crystal; symmetry; theory; V/N [A^3/atom]
Zr3VC2P2; P-3m1; DFT (PBEsol); 14
Co3Cu3C2; R32; PET-OMat-S (machine-learned potential); 10